First-principles data

1. orthorhombic Sr<sub>2</sub>AlInBi<sub>4</sub> (No. 51): DFT (LDA) DOS within ~0.4 eV of E<sub>F</sub> 0.476 states/eV per atom
2. monoclinic CaHf<sub>11</sub>Al<sub>4</sub>N<sub>4</sub> (No. 8): DFT-PBEsol DOS within ~0.4 eV of E<sub>F</sub> 0.526 states/eV per atom
3. monoclinic Nb<sub>3</sub>WV<sub>2</sub>C<sub>6</sub> (No. 6), v<sub>Nb</sub><sup>×</sup> (site 3 of 3), simulation box of 24 atoms: HISS DOS within ~0.4 eV of E<sub>F</sub> 0.251 states/eV per atom
4. orthorhombic TaIr (No. 51), Sc<sub>Ta</sub> (site 2 of 2), substitution level 1/12: DFT-HSE06 DOS within ~0.4 eV of E<sub>F</sub> 0.508 states/eV per atom